Calculated properties

[HSE06//r2SCAN+rVV10] rearranged form of fluorinated α-Al2O3(1-102), with terminal F and bridging F, after adsorbing 6.6 HF per nm², in-plane supercell area: 1.22 nm2 (remark: a rebuilt layer, which a real surface needn't reach): HOMO level of the slab's upper half relative to vacuum = -8.74 eV, E_CBM − E_vac for the slab's top half = -1.38 eV
[r2SCAN+rVV10] Cl-passivated Ge(100)-(2×1), one Cl per dimer atom, with 0.8 O per nm² adsorbed, in-plane supercell area: 1.28 nm2 (remark: a rebuilt layer, which a real surface needn't reach; this method missed its lab check on level shifts): HOMO level of the slab's upper half relative to vacuum = -6.43 eV, E_CBM − E_vac for the slab's top half = -5.08 eV